Calculated properties

Cu₅Mg₃ (C222), uniaxially strained by -1% along [001] by DFT (PBEsol) -> mean density of states in a window of roughly ±0.2 eV centred on EF 0.310 states/eV per atom, E(ε) − E(0) 0.389 meV atom⁻¹, σ_uniaxial (tensile > 0) -0.931 GPa
MoNi₂Si₄Ti (P2/m) by DFT (PBEsol) -> mean density of states in a window of roughly ±0.2 eV centred on EF 0.500 states/eV per atom
Ba₂O₆TaTi (P4/mmm) by revPBE -> mean density of states in a window of roughly ±0.2 eV centred on EF 0.240 states/eV per atom
GeNiPtSi (P2₁), uniaxially strained by -1.5% along [100] by DFT-LDA -> mean density of states in a window of roughly ±0.2 eV centred on EF 0.402 states/eV per atom, E(ε) − E(0) 1.141 meV atom⁻¹, σ_uniaxial (tensile > 0) -1.573 GPa
Ag3Cu3Sn2 (Pmm2) by PBE+SOC -> mean density of states in a window of roughly ±0.2 eV centred on EF 0.249 states/eV per atom
CoPd3 (P4/mmm) by rSCAN -> mean density of states in a window of roughly ±0.2 eV centred on EF 0.808 states/eV per atom, Fermi-surface average of vF 3.574 10⁵ m/s, spin polarization around the Fermi energy -63.31 %, largest on-site spin moment 2.273 Bohr magnetons; vs lab value: CoPd3 (phase not stated): ordered moment = 2 μB (for Co, neutron diffraction)
AgCuAl (P3m1), at 6 GPa by DFT (r2SCAN) -> mean density of states in a window of roughly ±0.2 eV centred on EF 0.284 states/eV per atom, Fermi-surface average of vF 9.494 10⁵ m/s
AgIn₂Sn₂ (I4mm), -2.25% (001) biaxial strain by DFT (r2SCAN) (remark: doubtful: this method may have relaxed the cell to another structure than the given one) -> mean density of states in a window of roughly ±0.2 eV centred on EF 0.403 states/eV per atom, E(ε) − E(0) 0.355 meV atom⁻¹, average of the two in-plane principal stresses (tension taken as positive) -0.779 GPa
Si₄TiV₂W (Pmm2), -2.25% (100) biaxial strain by PW91 -> mean density of states in a window of roughly ±0.2 eV centred on EF 0.496 states/eV per atom
Si₄TaZr (F222) by DFT-LDA -> mean density of states in a window of roughly ±0.2 eV centred on EF 0.215 states/eV per atom
CoGeTi (P6̄2m), (0001) plane strained biaxially by +1.5%, remaining dimensions unchanged by DFT (PBE) (remark: doubtful: the average over energy may be far from the value at the Fermi level itself, and can even change the other way) -> mean density of states in a window of roughly ±0.2 eV centred on EF 0.826 states/eV per atom, spin polarization around the Fermi energy 14.73 %
Co₇Fe (P4/mmm), uniaxially strained by -1.5% along [100] by DFT (r2SCAN) -> mean density of states in a window of roughly ±0.2 eV centred on EF 0.678 states/eV per atom, spin polarization around the Fermi energy -64.08 %, largest on-site spin moment 2.813 Bohr magnetons
MoN₂Zr (R3̄m) by DFT (PBE) -> mean density of states in a window of roughly ±0.2 eV centred on EF 0.551 states/eV per atom
delta-Al₃Pd₂ by LAK -> mean density of states in a window of roughly ±0.2 eV centred on EF 0.203 states/eV per atom
HfTa2ZrSi4 (Pmm2), +1% biaxial strain in the (001) plane by DFT (PBE) -> mean density of states in a window of roughly ±0.2 eV centred on EF 0.439 states/eV per atom, average of the two in-plane principal stresses (tension taken as positive) 2.083 GPa
IPW₄ (P4mm) by rev-vdW-DF2 (remark: doubtful) -> mean density of states in a window of roughly ±0.2 eV centred on EF 0.604 states/eV per atom
carborundum (R3m), external pressure of 6 GPa by BLYP -> mean density of states in a window of roughly ±0.2 eV centred on EF 0.141 states/eV per atom
In2PSb (P3m1) by PBEsol+D3(BJ) (remark: doubtful) -> mean density of states in a window of roughly ±0.2 eV centred on EF 0.055 states/eV per atom
Ti2SeS (Imm2), -0.75% biaxial strain in the (100) plane by DFT (PBEsol) (remark: doubtful) -> mean density of states in a window of roughly ±0.2 eV centred on EF 0.213 states/eV per atom
bcc columbium by DFT (PBE) -> mean density of states in a window of roughly ±0.2 eV centred on EF 1.540 states/eV per atom, Fermi-surface average of vF 5.526 10⁵ m/s
rock-salt yttrium monotelluride (Fm3̄m) by PBEsol+SOC -> mean density of states in a window of roughly ±0.2 eV centred on EF 0.589 states/eV per atom, Fermi-surface average of vF 7.751 10⁵ m/s
L12 NaPb₃ by AM05 -> mean density of states in a window of roughly ±0.2 eV centred on EF 0.511 states/eV per atom, arithmetic mean of the Voigt and Reuss shear moduli 11.26 GPa, Hill Young's modulus EH 30.28 GPa, elastic stiffness coefficient c11 42.34 GPa, elastic stiffness coefficient c12 27.69 GPa, elastic stiffness coefficient c44 15.01 GPa
Ru2AsSe (Pmm2), on the lattice of Ru2AsS by DFT (r2SCAN) -> mean density of states in a window of roughly ±0.2 eV centred on EF 0.486 states/eV per atom, Fermi-surface average of vF 3.847 10⁵ m/s
α-manganous sulfide by DFT (PBE) (remark: not the ground state) -> mean density of states in a window of roughly ±0.2 eV centred on EF 0.497 states/eV per atom, Fermi-surface average of vF 5.458 10⁵ m/s, spin polarization around the Fermi energy -0.57 %, largest on-site spin moment 4.056 Bohr magnetons; vs lab value: ordered moment = 5 μB (α, for Mn, 4.2 K)
rock-salt vanadium(III) nitride, same cell size and shape as VC by DFT-LDA -> mean density of states in a window of roughly ±0.2 eV centred on EF 0.831 states/eV per atom, Fermi-surface average of vF 4.445 10⁵ m/s, largest on-site spin moment 0.000 Bohr magnetons
HfPtSi₂ (Pmn2₁), -3.6% (001) biaxial strain by DFT (PBE) -> mean density of states in a window of roughly ±0.2 eV centred on EF 0.333 states/eV per atom, average of the two in-plane principal stresses (tension taken as positive) -8.312 GPa
Ta3SiC4 (P-43m), +3% uniaxial strain along [001] by DFT (PBEsol) -> mean density of states in a window of roughly ±0.2 eV centred on EF 0.551 states/eV per atom, E(ε) − E(0) 5.770 meV atom⁻¹, σ_uniaxial (tensile > 0) 4.946 GPa
fcc Fe (Fm-3m) by DFT (r2SCAN) (remark: not the ground state) -> mean density of states in a window of roughly ±0.2 eV centred on EF 0.665 states/eV per atom, Fermi-surface average of vF 4.994 10⁵ m/s, spin polarization around the Fermi energy -65.12 %, largest on-site spin moment 2.880 Bohr magnetons; vs lab value: ordered moment = 0.7 μB (γ (fcc), for Fe, approximate, metastable γ-Fe at low temperature)
AlCeGe (I4₁md) by DFT (PBEsol) -> mean density of states in a window of roughly ±0.2 eV centred on EF 2.162 states/eV per atom, spin polarization around the Fermi energy 76.93 %, largest on-site spin moment 0.695 Bohr magnetons
HfSi₄TaTi₂ (Pmmm) by DFT (r2SCAN) -> mean density of states in a window of roughly ±0.2 eV centred on EF 0.521 states/eV per atom
Ge₂Ni₃PdSi₂ (Pm), external pressure of 3 GPa by DFT-LDA -> mean density of states in a window of roughly ±0.2 eV centred on EF 0.295 states/eV per atom
cubic titanium(IV) carbide by DFT (PBEsol) -> mean density of states in a window of roughly ±0.2 eV centred on EF 0.152 states/eV per atom